Calculated properties

the reaction cyclo[C(CH2CH3)(O)CHCHCHCH]* → (EtCp)* + O* on Co(0001) was studied in r2SCAN+rVV10//rev-vdW-DF2 (remark: not checked against measurements), where its reaction energy with each species adsorbed separately equals -0.64 eV.